Within ωB97M-V/C-PCM//B3LYP-D4, H3PO4-mediated Si–N bond cleavage in the Si(NH2)3-NH2 cluster model of SiN_x in water (explicit solvation by 2 further H2O, 1 mol dm⁻³ etchant, by an associative mechanism) (remark: this method missed its lab check) is found to have a G(reactant complex) − G(separated reactants) at 25 °C of -16.3 kJ/mol, a first transition-state free energy with respect to infinitely separated reactants (silicon–oxygen bond formation and hydrogen transfer, 25 °C) of 13.1 kJ/mol, a G(adduct intermediate) − G(separated reactants) at 25 °C of -73.4 kJ/mol, a Gibbs energy of the Si–N cleavage transition state (TS2) at 25 °C measured from the reactants at infinite separation of -30.5 kJ/mol and a G_rel of the product complex (25 °C, reference: infinitely separated reactants) of -107.9 kJ/mol.
Si–Si bond rupture in aqueous medium with F⁻ as the etching species (silicon represented by the cluster Si(OH)3–Si(SiH3)3) (explicit solvation by 3 further H2O, 1 mol dm⁻³ etchant, by an associative mechanism) was studied in ωB97M-V/C-PCM//B3LYP-D4 (remark: this method missed its lab check), where its G(reactant complex) − G(separated reactants) at 25 °C equals 5.7 kJ/mol, its free energy of the Si–F bond-forming transition state TS1 relative to the isolated reactants at 25 °C equals 39.4 kJ/mol, its relative free energy ΔG of the adduct IM1 at 25 °C (separated reactants taken as zero) equals 18.0 kJ/mol, its G_rel of intermediate 2 after bond scission and attachment of a new group to the center (25 °C, reference: separated reactants) equals -23.3 kJ/mol, its Gibbs free energy change at 25 °C from the isolated reactants to the third transition state (transfer of hydrogen) equals 0.8 kJ/mol and its G_rel of the product complex (25 °C, reference: infinitely separated reactants) equals -67.1 kJ/mol.
the wet-etch step in which aqueous HF cleaves the Si-H bond on silicon (modeled as the cluster SiH(SiH3)2-H) (1 extra explicit H2O, etchant concentration 1 mol/L, direct, adduct-free) was studied in ωB97M-V/SMD//B3LYP-D4 (remark: this method missed its lab check), where its G(reactant complex) − G(separated reactants) at 25 °C equals 27.9 kJ/mol, its ΔG‡ vs. separated reactants (Si–F formation, Si–H cleavage, H transfer, 25 °C) equals 146.5 kJ/mol and its G_rel of the product complex (25 °C, reference: infinitely separated reactants) equals -36.8 kJ/mol.
the aqueous Zn(OH)(H2O)2-TeH + OH⁻ reaction (Zn–Te cleavage, ZnTe cluster model) (extra explicit H2O: 3, etchant: 1 mol/L, reaction type: hydrolysis) was studied in ωB97M-V/SMD//B3LYP-D4 (remark: this method missed its lab check; includes the metal's uptake of water; the metal may hold too few waters), where its G(reactant complex) − G(separated reactants) at 25 °C equals -25.7 kJ/mol, its ΔG_TS vs. isolated reactants (Zn–O formation + Zn–Te scission, T = 25 °C) equals 11.4 kJ/mol and its G_rel of the product complex (25 °C, reference: infinitely separated reactants) equals 4.9 kJ/mol.
Within ωB97M-V/C-PCM//B3LYP-D4, Sn–O bond cleavage in Sn(OH)3-OSn(OH)3 (a cluster model of SnO2) by H3PO4 in aqueous solution (6 additional explicit H₂O, etchant at 1 mol L⁻¹, path starting with binding of the new group at the metal center) (remark: this method missed its lab check; includes the metal's uptake of water; the metal may hold too few waters; forms with a further bridge, which can be much lower, were left out) is found to have a G(reactant complex) − G(separated reactants) at 25 °C of -121.5 kJ/mol, a free energy of the Sn–O bond-forming transition state TS1 relative to the isolated reactants at 25 °C of -83.8 kJ/mol, a G_rel of the intermediate after coordination of a new non-water ligand to the metal and before bond cleavage (25 °C, reference: separated reactants) of -133.7 kJ/mol, a Gibbs energy of TS II relative to the separated reactants, Sn–O bond formation and Sn–O bond cleavage, 25 °C of -72.9 kJ/mol and a G_rel of the product complex (25 °C, reference: infinitely separated reactants) of -102.0 kJ/mol.
Within LC-ωPBE-D3(BJ)/SMD//B3LYP-D4, the aqueous-phase oxidation of Si(GeH3)(OH)2-GeH3 (a model cluster for SiGe) with H2SO5 at the Si-Ge bond (nonconcerted oxidation, 3 additional explicit H₂O, 1 M preformed etchant complex) (remark: this method missed its lab check) is found to have a G(reactant complex) − G(separated reactants) at 25 °C of 8.6 kJ/mol, a first transition-state free energy with respect to infinitely separated reactants (silicon–oxygen bond formation and hydrogen transfer, 25 °C) of 54.5 kJ/mol, a G(adduct intermediate) − G(separated reactants) at 25 °C of 47.1 kJ/mol, a ΔG_TS2 relative to the separated reactants, concerted Ge-O formation, Si-Ge and O-O scission and 2 H transfers, 25 °C of 89.6 kJ/mol and a G_rel of the product complex (25 °C, reference: infinitely separated reactants) of -474.1 kJ/mol.
water-induced Ga–N bond scission in aqueous GaF2(H2O)-NHGa(OH)2(H2O) (a molecular model of GaN) (hydrolysis in pure water, 3 additional explicit water molecules) was studied in r2SCAN-D4/SMD//B3LYP-D4 (remark: this method missed its lab check; includes the metal's uptake of water; the metal may hold too few waters; forms with a further bridge, which can be much lower, were left out), where its G(reactant complex) − G(separated reactants) at 25 °C equals -21.0 kJ/mol, its Gibbs free energy of activation for Ga–N bond cleavage at 25 °C relative to the separated reactants equals 37.9 kJ/mol and its G_rel of the product complex (25 °C, reference: infinitely separated reactants) equals -32.6 kJ/mol.
Within r2SCAN-D4/SMD//B3LYP-D4, the aqueous-phase scission of the Si-O linkage by HF in the Si(CH3)(OH)2-OSiH3 cluster representing a low-κ SiCOH dielectric (+1 explicit H2O, [etchant] = 1 M, associative route) (remark: this method missed its lab check) is found to have a G(reactant complex) − G(separated reactants) at 25 °C of 14.2 kJ/mol, a Gibbs energy change at 25 °C on going from the separated reactants to transition state 1 (Si-F formation accompanied by 2 H transfers) of 77.7 kJ/mol, a G(adduct intermediate) − G(separated reactants) at 25 °C of 53.8 kJ/mol, a Gibbs energy change from the separated reactants to transition state 2 (Si–O bond scission accompanied by 2 hydrogen transfers) at 25 °C of 68.9 kJ/mol and a G_rel of the product complex (25 °C, reference: infinitely separated reactants) of 0.7 kJ/mol.
Within LC-ωPBE-D3(BJ)/SMD//B3LYP-D4, the aqueous cleavage of the Sc-O bond of Sc(OH)2(H2O)-OSc(OH)2(H2O) (a cluster model of Sc2O3) by HF2⁻ (3 further explicit waters, etchant at 1 mol/L, a path on which the metal first binds the new group) (remark: this method missed its lab check; includes the metal's uptake of water; the metal may hold too few waters; forms with a further bridge, which can be much lower, were left out) is found to have a G(reactant complex) − G(separated reactants) at 25 °C of -69.6 kJ/mol, a free energy of the Sc–F bond-forming transition state TS1 relative to the isolated reactants at 25 °C of -37.9 kJ/mol, a Gibbs energy at 25 °C of the second transition state, where the scandium–fluorine bond forms, referenced to infinitely separated reactants of -70.8 kJ/mol and a relative Gibbs energy of TS3 (Sc-O scission, 25 °C, separated reactants = 0) of -80.7 kJ/mol.
the aqueous cleavage of the Si-O bond of Si(CH2CH2CF3)(CH3)2-OSiH3 (a cluster model of a silylated oxide or low-k film) by water (pure water, 3 explicit water molecules added, via the associative pathway) was studied in LC-ωPBE-D3(BJ)/SMD//B3LYP-D4 (remark: this method missed its lab check), where its G(reactant complex) − G(separated reactants) at 25 °C equals 25.0 kJ/mol, its free energy of the Si–O bond-forming transition state TS1 relative to the isolated reactants at 25 °C equals 151.9 kJ/mol, its G(adduct intermediate) − G(separated reactants) at 25 °C equals 142.7 kJ/mol, its free energy of the second transition state (Si–O bond breaking and hydrogen transfer) with respect to the isolated reactants at 25 °C equals 149.3 kJ/mol and its G_rel of the product complex (25 °C, reference: infinitely separated reactants) equals 32.2 kJ/mol.
Within r2SCAN-D4/SMD//B3LYP-D4, the aqueous cleavage of the Si-O bond of Si(OH)3-OAs(OH)2 (a cluster model of arsenic-doped oxide) by HO2⁻ (keeping its O-O bond) (explicit solvation by 3 further H2O, 1 mol dm⁻³ etchant, by an associative mechanism) (remark: this method missed its lab check) is found to have a G(reactant complex) − G(separated reactants) at 25 °C of -23.6 kJ/mol, a free energy of the Si–O bond-forming transition state TS1 relative to the isolated reactants at 25 °C of 18.6 kJ/mol, a G(adduct intermediate) − G(separated reactants) at 25 °C of 3.6 kJ/mol, a Gibbs energy of the Si–O cleavage transition state (TS2) at 25 °C measured from the reactants at infinite separation of 22.1 kJ/mol and a G_rel of the product complex (25 °C, reference: infinitely separated reactants) of -17.2 kJ/mol.
the Si-O hydrolysis step in acidic wet etching of low-k OSG (modeled by the Si(CH3)(OH)2-OSiH3 cluster) with aqueous H3O⁺ (explicit solvation by 4 further H2O, 1 mol dm⁻³ etchant, by an associative mechanism) was studied in PBE0-D3(BJ)/SMD//B3LYP-D4 (remark: this method missed its lab check; probably too high, as the hydronium must stay beside the bond), where its G(reactant complex) − G(separated reactants) at 25 °C equals 15.7 kJ/mol, its G(adduct intermediate) − G(separated reactants) at 25 °C equals 81.4 kJ/mol, its free energy of the second transition state (Si–O bond breaking and hydrogen transfer) with respect to the isolated reactants at 25 °C equals 82.1 kJ/mol and its G_rel of the product complex (25 °C, reference: infinitely separated reactants) equals 36.9 kJ/mol.
Within r2SCAN-D4/SMD//B3LYP-D4, the aqueous cleavage of the Sc-N bond of ScCl2(H2O)-NHSc(OH)2(H2O) (a cluster model of ScN) by water (3 further explicit waters, in pure water, hydrolysis) (remark: this method missed its lab check; includes the metal's uptake of water; the metal may hold too few waters; forms with a further bridge, which can be much lower, were left out) is found to have a G(reactant complex) − G(separated reactants) at 25 °C of -98.2 kJ/mol, a Gibbs free energy of the TS relative to separated reactants, Sc-N cleavage with H transfer, at 25 °C of -45.4 kJ/mol and a G_rel of the product complex (25 °C, reference: infinitely separated reactants) of -154.2 kJ/mol.
Within PBE0-D3(BJ)/SMD//B3LYP-D4, water-induced Hf–N bond breaking at an oxidized hafnium nitride surface under aqueous conditions (cluster model: HfF3-NH2) (hydrolysis in pure water, 3 additional explicit water molecules) (remark: this method missed its lab check; includes the metal's uptake of water; the metal may hold too few waters) is found to have a G(reactant complex) − G(separated reactants) at 25 °C of -142.1 kJ/mol, a Gibbs free energy of activation for Hf–N bond cleavage at 25 °C relative to the separated reactants of -92.2 kJ/mol and a G_rel of the product complex (25 °C, reference: infinitely separated reactants) of -146.4 kJ/mol.
H3O⁺-mediated hydrolytic cleavage of the Si–Si bond in the silicon model cluster SiH(OH)2-SiH3 in aqueous acid (3 extra explicit H2O, [etchant] = 1 M, direct route, no adduct) was studied in ωB97M-V/C-PCM//B3LYP-D4 (remark: this method missed its lab check; probably too high, as the hydronium must stay beside the bond), where its G(reactant complex) − G(separated reactants) at 25 °C equals 30.1 kJ/mol, its free-energy barrier from the separated reactants for Si–O bond formation and Si–Si bond cleavage with 3 hydrogen transfers at 25 °C equals 160.1 kJ/mol and its G_rel of the product complex (25 °C, reference: infinitely separated reactants) equals -69.7 kJ/mol.
Within ωB97M-V/C-PCM//B3LYP-D4, the aqueous oxidation of the Ge-Ge bond of Ge(OGeH3)2(GeH3)-GeH3 (a cluster model of germanium under its native oxide) by HO2⁻ (3 extra explicit H2O, [etchant] = 1 M, multistep oxidation pathway) (remark: this method missed its lab check) is found to have a G(reactant complex) − G(separated reactants) at 25 °C of 32.4 kJ/mol, a G(adduct intermediate) − G(separated reactants) at 25 °C of 2.3 kJ/mol, a Gibbs free energy of TS2 (Ge–O bond formation, Ge–Ge and O–O bond cleavage) relative to the separated reactants at 25 °C of 58.5 kJ/mol and a G_rel of the product complex (25 °C, reference: infinitely separated reactants) of -361.9 kJ/mol.
Within ωB97M-V/SMD//B3LYP-D4, the aqueous oxidation of the Si-H bond of SiH(SiH3)F-H (a cluster model of silicon) by H2O2 (3 further explicit waters, etchant at 1 mol/L, multistep oxidation) (remark: this method missed its lab check) is found to have a G(reactant complex) − G(separated reactants) at 25 °C of 23.2 kJ/mol, a G(adduct intermediate) − G(separated reactants) at 25 °C of 46.3 kJ/mol, a relative Gibbs energy of TS2 at 25 °C (forming H-O, breaking Si-H and O-O, transferring H, separated reactants = 0) of 112.2 kJ/mol and a G_rel of the product complex (25 °C, reference: infinitely separated reactants) of -421.8 kJ/mol.
Within ωB97M-V/SMD//B3LYP-D4, the aqueous cleavage of the Ge-Ge bond of GeH2(GeH3)-GeH3 (a cluster model of germanium) by OH⁻ (1 further explicit water, etchant at 1 mol/L, direct path with no adduct) (remark: this method missed its lab check; with so few waters the separated reactants lie too high, so the etchant seems too reactive) is found to have a G(reactant complex) − G(separated reactants) at 25 °C of 27.1 kJ/mol, a Gibbs energy with respect to the infinitely separated reactants of the intermediate with the bond cleaved and a new group attached to the centre at 25 °C of 49.6 kJ/mol, a ΔG of TS2 vs. separated reactants (H transfer, 25 °C) of 91.3 kJ/mol and a G_rel of the product complex (25 °C, reference: infinitely separated reactants) of 37.4 kJ/mol.
aqueous silicon–hydrogen bond oxidation in the SiH(GeH3)(OH)–H cluster model of SiGe with H2O2 as the oxidant (3 extra explicit H2O, [etchant] = 1 M, multistep oxidation pathway) was studied in LC-ωPBE-D3(BJ)/SMD//B3LYP-D4 (remark: this method missed its lab check), where its G(reactant complex) − G(separated reactants) at 25 °C equals 25.4 kJ/mol, its G(adduct intermediate) − G(separated reactants) at 25 °C equals 81.9 kJ/mol, its relative Gibbs energy of TS2 at 25 °C (forming H-O, breaking Si-H and O-O, transferring H, separated reactants = 0) equals 144.9 kJ/mol and its G_rel of the product complex (25 °C, reference: infinitely separated reactants) equals -427.4 kJ/mol.
the aqueous oxidation of the Si-Ge bond of Si(OH)3-GeH3 (a cluster model of SiGe) by H2SO5 (3 further explicit waters, etchant at 1 mol/L, its parts already together, multistep oxidation) was studied in PBE0-D3(BJ)/SMD//B3LYP-D4 (remark: this method missed its lab check), where its G(reactant complex) − G(separated reactants) at 25 °C equals 9.6 kJ/mol, its Gibbs energy change at 25 °C on going from the separated reactants to transition state 1 (Si-O formation accompanied by 2 H transfers) equals 62.7 kJ/mol, its G(adduct intermediate) − G(separated reactants) at 25 °C equals 53.9 kJ/mol, its ΔG_TS2 relative to the separated reactants, concerted Ge-O formation, Si-Ge and O-O scission and 2 H transfers, 25 °C equals 69.2 kJ/mol and its G_rel of the product complex (25 °C, reference: infinitely separated reactants) equals -458.9 kJ/mol.
the aqueous Si(OSiH3)(OH)F-OSiH3 + H2F3⁻ reaction (Si–O cleavage, SiO2 cluster model) (explicit solvation by 3 further H2O, 1 mol dm⁻³ etchant, by an associative mechanism) was studied in PBE0-D3(BJ)/SMD//B3LYP-D4 (remark: this method missed its lab check), where its G(reactant complex) − G(separated reactants) at 25 °C equals 15.8 kJ/mol, its free energy of the Si–F bond-forming transition state TS1 relative to the isolated reactants at 25 °C equals 40.2 kJ/mol, its relative free energy ΔG of the adduct IM1 at 25 °C (separated reactants taken as zero) equals 21.5 kJ/mol, its relative free energy at 25 °C of the adduct formed as the second intermediate, with the sum of the isolated reactants set to zero equals 38.9 kJ/mol, its relative Gibbs energy of TS3 (Si-O scission, 25 °C, separated reactants = 0) equals 44.9 kJ/mol and its G_rel of the product complex (25 °C, reference: infinitely separated reactants) equals 4.3 kJ/mol.
the SiH2(SiH3)-H + H2O2 + HF reaction in water oxidizing the Si-H bond (silicon cluster model) (nonconcerted oxidation, 3 additional explicit H₂O, 1 M preformed etchant complex) was studied in ωB97M-V/SMD//B3LYP-D4 (remark: this method missed its lab check), where its G(reactant complex) − G(separated reactants) at 25 °C equals 28.0 kJ/mol, its Gibbs energy change at 25 °C on going from the separated reactants to transition state 1 (Si-F formation accompanied by 2 H transfers) equals 90.7 kJ/mol, its G(adduct intermediate) − G(separated reactants) at 25 °C equals 82.6 kJ/mol, its relative Gibbs energy of TS2 at 25 °C (forming H-O, breaking Si-H and O-O, transferring H, separated reactants = 0) equals 140.6 kJ/mol and its G_rel of the product complex (25 °C, reference: infinitely separated reactants) equals -393.9 kJ/mol.
Within PBE0-D3(BJ)/SMD//B3LYP-D4, the aqueous cleavage of the Ge-O bond of Ge(GeH3)3-OH (a cluster model of germanium) by acid hydrolysis with H3O⁺ (3 further explicit waters, etchant at 1 mol/L, associative path) (remark: this method missed its lab check) is found to have a G(reactant complex) − G(separated reactants) at 25 °C of 11.2 kJ/mol, a first transition-state free energy with respect to infinitely separated reactants (germanium–oxygen bond formation and hydrogen transfer, 25 °C) of 28.9 kJ/mol, a G(adduct intermediate) − G(separated reactants) at 25 °C of 19.1 kJ/mol and a G_rel of the product complex (25 °C, reference: infinitely separated reactants) of 9.1 kJ/mol.
the aqueous cleavage of the Si-O bond of Si(OH)F2-OSiH3 (a cluster model of SiO2) by H3PO4 (4 further explicit waters, etchant at 1 mol/L, associative path) was studied in ωB97M-V/C-PCM//B3LYP-D4 (remark: this method missed its lab check), where its G(reactant complex) − G(separated reactants) at 25 °C equals 16.7 kJ/mol, its free energy of the Si–O bond-forming transition state TS1 relative to the isolated reactants at 25 °C equals 32.3 kJ/mol, its relative free energy ΔG of the adduct IM1 at 25 °C (separated reactants taken as zero) equals 15.4 kJ/mol, its relative free energy at 25 °C of the adduct formed as the second intermediate, with the sum of the isolated reactants set to zero equals 43.1 kJ/mol, its relative Gibbs energy of TS3 (Si-O scission, 25 °C, separated reactants = 0) equals 49.6 kJ/mol and its G_rel of the product complex (25 °C, reference: infinitely separated reactants) equals 46.9 kJ/mol.
Within r2SCAN-D4/SMD//B3LYP-D4, Ge–O bond cleavage in Ge(OH)3-OGe(OH)3 (a cluster model of GeO2) by H3PO4 in aqueous solution (no extra explicit waters, [etchant] = 1 mol/L, by an associative mechanism) (remark: this method missed its lab check) is found to have a G(reactant complex) − G(separated reactants) at 25 °C of -16.9 kJ/mol, a first transition-state free energy with respect to infinitely separated reactants (germanium–oxygen bond formation and hydrogen transfer, 25 °C) of 16.1 kJ/mol, a G(adduct intermediate) − G(separated reactants) at 25 °C of 15.7 kJ/mol, a Gibbs energy of the Ge–O cleavage transition state (TS2) at 25 °C measured from the reactants at infinite separation of 18.9 kJ/mol and a G_rel of the product complex (25 °C, reference: infinitely separated reactants) of -4.4 kJ/mol.
Si–O bond cleavage in SiF3-OSiH3 (a cluster model of SiO2) by HF in aqueous solution (explicit solvation by 4 further H2O, 1 mol dm⁻³ etchant, by an associative mechanism) was studied in ωB97M-V/C-PCM//B3LYP-D4 (remark: this method missed its lab check), where its G(reactant complex) − G(separated reactants) at 25 °C equals 30.7 kJ/mol, its relative free energy ΔG of the adduct IM1 at 25 °C (separated reactants taken as zero) equals 11.0 kJ/mol, its Gibbs energy at 25 °C of the second transition state, where the silicon–oxygen bond forms, referenced to infinitely separated reactants equals 24.9 kJ/mol, its relative free energy at 25 °C of the adduct formed as the second intermediate, with the sum of the isolated reactants set to zero equals 22.6 kJ/mol, its ΔG(INT3, adduct) vs. separated reactants at 25 °C equals 4.7 kJ/mol and its Gibbs free energy change at 25 °C on going from the separated reactants to transition state 4 (breaking of the Si-O bond) equals 33.9 kJ/mol.
the aqueous oxidation of the SiF2-Si back bond at an edge site of an H-capped Si10 cluster modelling silicon (100), by H2O2 with HCl (nonconcerted oxidation, 3 additional explicit H₂O, 1 M preformed etchant complex) was studied in PBE0-D3(BJ)/SMD//B3LYP-D4 (remark: this method missed its lab check), where its G(reactant complex) − G(separated reactants) at 25 °C equals 28.8 kJ/mol, its G(adduct intermediate) − G(separated reactants) at 25 °C equals 66.6 kJ/mol, its Gibbs energy of the second transition state relative to the separated reactants (2 Si-O bonds form, Si-Si breaks, O-O breaks and H transfer, 25 °C) equals 71.3 kJ/mol and its G_rel of the product complex (25 °C, reference: infinitely separated reactants) equals -474.4 kJ/mol.
Within PBE0-D3(BJ)/SMD//B3LYP-D4, aqueous-phase Si-N cleavage by HF + H3PO4 in Si(NH2)F2-NHSiH3 (SiN cluster model) (with 3 extra water molecules treated explicitly, 1 mol L⁻¹ preassembled etchant, via an associative pathway) (remark: this method missed its lab check) is found to have a G(reactant complex) − G(separated reactants) at 25 °C of 25.0 kJ/mol, a relative free energy ΔG of the adduct IM1 at 25 °C (separated reactants taken as zero) of -38.1 kJ/mol, a G(TS2) − G(separated reactants) at 25 °C (TS2: Si–F formation + 2 H transfers) of 6.3 kJ/mol, a relative free energy at 25 °C of the adduct formed as the second intermediate, with the sum of the isolated reactants set to zero of -28.0 kJ/mol, a Gibbs free energy change at 25 °C from the separated reactants to the third transition state (2 H transfers) of -28.0 kJ/mol and a ΔG(INT3, adduct) vs. separated reactants at 25 °C of -94.2 kJ/mol.
hydrolysis of SiF3–OSiF3 (a cluster mimicking SiO2) at the Si–O bond promoted by H3PO4(aq) (explicit solvation by 3 further H2O, 1 mol dm⁻³ etchant, by an associative mechanism) was studied in ωB97M-V/SMD//B3LYP-D4 (remark: this method missed its lab check), where its G(reactant complex) − G(separated reactants) at 25 °C equals 24.7 kJ/mol, its free energy of the Si–O bond-forming transition state TS1 relative to the isolated reactants at 25 °C equals 29.9 kJ/mol, its relative free energy ΔG of the adduct IM1 at 25 °C (separated reactants taken as zero) equals 2.7 kJ/mol, its relative free energy at 25 °C of the adduct formed as the second intermediate, with the sum of the isolated reactants set to zero equals 1.4 kJ/mol, its ΔG‡ for Si-O cleavage with H transfer via TS3 measured from the separated reactants at 25 °C equals 17.9 kJ/mol and its G_rel of the product complex (25 °C, reference: infinitely separated reactants) equals 11.9 kJ/mol.
the aqueous oxidation of the Si-H bond of Si(SiH3)F2-H (a cluster model of silicon) by H2SO5 (3 further explicit waters, etchant at 1 mol/L, its parts already together, multistep oxidation) was studied in LC-ωPBE-D3(BJ)/SMD//B3LYP-D4 (remark: this method missed its lab check), where its G(reactant complex) − G(separated reactants) at 25 °C equals 19.3 kJ/mol, its G(adduct intermediate) − G(separated reactants) at 25 °C equals 54.1 kJ/mol, its relative Gibbs energy of TS2 at 25 °C (forming H-O, breaking Si-H and O-O, transferring H, separated reactants = 0) equals 110.7 kJ/mol and its G_rel of the product complex (25 °C, reference: infinitely separated reactants) equals -449.2 kJ/mol.
Within LC-ωPBE-D3(BJ)/SMD//B3LYP-D4, Ga–N bond cleavage in Ga(NH2)2(NH3)-NHGa(NH2)2(NH3) (a cluster model of GaN) by H3PO4 in aqueous solution (3 additional explicit H₂O, etchant at 1 mol L⁻¹, path starting with binding of the new group at the metal center) (remark: this method missed its lab check; includes the metal's uptake of water; the metal may hold too few waters; forms with a further bridge, which can be much lower, were left out) is found to have a G(reactant complex) − G(separated reactants) at 25 °C of -253.5 kJ/mol, a free energy of the Ga–O bond-forming transition state TS1 relative to the isolated reactants at 25 °C of -236.2 kJ/mol, a G_rel of the intermediate after coordination of a new non-water ligand to the metal and before bond cleavage (25 °C, reference: separated reactants) of -286.1 kJ/mol, a Gibbs energy of the Ga–N cleavage transition state (TS2) at 25 °C measured from the reactants at infinite separation of -244.4 kJ/mol and a G_rel of the product complex (25 °C, reference: infinitely separated reactants) of -285.4 kJ/mol.
Within ωB97M-V/C-PCM//B3LYP-D4, the cleavage of the Ge–Ge bond in GeH2(GeH3)-GeH3 (Ge cluster model) by F⁻ in aqueous solution (6 extra explicit H2O, [etchant] = 1 M, direct route, no adduct) (remark: this method missed its lab check) is found to have a G(reactant complex) − G(separated reactants) at 25 °C of 42.8 kJ/mol, a Gibbs energy of the first intermediate relative to the separated reactants, with the bond broken and a new group on the center, 25 °C of 137.7 kJ/mol, a G_rel of intermediate 2 after bond scission and attachment of a new group to the center (25 °C, reference: separated reactants) of 127.9 kJ/mol, a Gibbs free energy change at 25 °C from the isolated reactants to the third transition state (transfer of hydrogen) of 143.6 kJ/mol and a G_rel of the product complex (25 °C, reference: infinitely separated reactants) of 61.1 kJ/mol.